Calculated properties

A surface Hf atom (bonded to 4 O, and to 2 F of the adsorbate; 0.8 Å below the adsorbate-free surface's top heavy atom) beside intact adsorbed SiF4 on bare monoclinic-phase HfO2 (001) substrate (adsorption density 0.95 nm⁻²) was studied in r2SCAN on r2SCAN+rVV10 geometries (remark: the surface is metastable, as it has a lower form; at best metastable, as a reacted form is lower; a bond of the surface opens), where its Bader charge of Hf (ground state) equals 2.57 e and its Bader charge of Hf (with the core hole, counting its charge) equals 2.74 e.